Within HSE06, Ba1 Mn1 O4 Rb1 [Pnma, orthorhombic] is found to have a computed least direct gap of 3.56 eV.
Zr6Pd7Al16 [Fm-3m] was studied in r2SCAN, where its field gradient Vzz (Zr) equals 4.06 ×10²¹ V/m², its field gradient's asymmetry (Zr) equals 0.00, its quadrupole coupling size (Zr) equals 17.3 MHz and its highest NQR line (Zr) equals 5.19 MHz.
Br6 Er1 Rb1 Sr1 [P$\bar{3}$1c, trigonal] was studied in r²SCAN+rVV10, where its distance to the next valence band equals 0.00 eV.
Within r²SCAN+rVV10, NaYTeS [R3m] is found to have an electron effective mass of 0.54 m_e.
O6 Te2 Ti1 [P2$_1$/c, monoclinic] was studied in r2SCAN, where its distance to the next valence band equals 0.00 eV.
Within r2SCAN, Pr2Cr3Co14 [R-3m] is found to have a mean Bader charge (Pr) of 1.48 e, a mean Bader charge (Cr) of 0.51 e and a mean Bader charge (Co) of -0.32 e.
Hf1 P4 Y3 [Cmmm, orthorhombic] was studied in r2SCAN, where its mean interband ε2 from 800 to 2500 nm equals 2.7.
Within r²SCAN shifted to the HSE06 gap, Cs2Li2SiO4 [P-1] is found to have a refractive index at 589 nm (at 48° from c) of 1.69, a refractive index at 589 nm (at 38° from b) of 1.71 and a refractive index at 589 nm (at 11° from a) of 1.71.